Simulation summary

Calculations on thermal Mo ALD on Mo(110) (Mo(acac)3 + O$_{2}$) (doses: 10 Pa for 2 s then 100 Pa for 10 s, with 5 s purges, acac: acetylacetonate) with a mean-field microkinetic model on RPBE//rev-vdW-DF2 (worse than guessing on published processes) (remark: this model missed its lab check; the precursor already loosens a ligand as it lands; the model has no sink for the precursor's carbon, so any that stays limits growth; saturation is unsure, as dense layers rebuild the surface; no growth of Mo, with solid Mo4O11 favoured; that may be false, as this functional puts deposition too far uphill) yield a net Mo GPC at 100 °C of 0.00 atoms/nm², a net Mo GPC at 200 °C of 0.00 atoms/nm² and a net Mo GPC at 300 °C of 0.00 atoms/nm². Calculations on thermal ALD of MoSi2 on Si-terminated tetragonal MoSi2(112) from MoH2Cp2, then SiCl4, then H2 (doses: 10 Pa for 2 s then 100 Pa for 10 s then 100 Pa for 10 s, with 5 s purges) with a mean-field microkinetic model on rev-vdW-DF2 (worse than guessing on published processes) (remark: this model missed its lab check; growth from the precursor alone may be false; the model has no sink for the precursor's carbon, so any that stays limits growth; no growth of MoSi2; that may be false, as this functional puts deposition too far uphill) yield a net Mo GPC at 100 °C of 0.00 atoms/nm², a net Si GPC at 100 °C of 0.00 atoms/nm², a net Mo GPC at 400 °C of 0.00 atoms/nm² and a net Si GPC at 400 °C of 0.00 atoms/nm². With a mean-field microkinetic model on optB88-vdW//rev-vdW-DF2 (worse than guessing on published processes), we obtain for thermal ALD of Mo3Si on Si-terminated Mo3Si(110) from MoO2Cl2, then SiH4 (doses: 10 Pa for 2 s then 100 Pa for 10 s, with 5 s purges) (remark: this model missed its lab check; some by-products' volatility is assumed; saturation is unsure, as dense layers rebuild the surface; no growth of Mo3Si, with solid SiO2 favoured; that may be false, as this functional puts deposition too far uphill; not yet steady) a net Mo GPC at 100 °C of 0.019 atoms/nm² and a net Si GPC at 100 °C of 0.038 atoms/nm².